Simulation summary

[GGA-PBEsol] orthorhombic K2PdS2 [Immm]: formation energy from the elements = -0.9 eV per atom
[r2SCAN+rVV10] triclinic (NO)(B2F7) [P1]: bulk modulus B = 17 GPa
[r²SCAN] rhombohedral MgTi3N4 [R-3m]: mass per unit volume = 4.84 g/cm3, energy relative to competing phases = 6 meV/atom, cohesion energy = 6.13 eV per atom, DOS(E_F) = 0.28 per eV per atom
[r²SCAN] rhombohedral WSi2N4 [R3m]: mass per unit volume = 6.62 g/cm3, energy relative to competing phases = -72 meV/atom, cohesion energy = 6.32 eV per atom
[r²SCAN] CuScS2 [Pnma], (101) surface: E_surf = 0.6 J/m²
[r2SCAN+rVV10] cubic La3MgO [Pm-3m]: bulk modulus B = 60 GPa
[r²SCAN] orthorhombic Fe2Pt3(151) surface [Fdd2]: E_surf = 1.8 J/m²
[a learned potential, on a structure that the potential relaxed and DFT didn't] monoclinic ZnSn2Br6 [Cm]: MLIP-relaxed volume (no DFT relaxation) = 33.21 Å^3/atom, MLFF formation energy E_form of the MLFF-optimised structure without DFT re-optimisation = -0.871 eV per atom, MLIP energy above competing phases (MLIP-relaxed structure, no DFT relaxation) = 60 meV/atom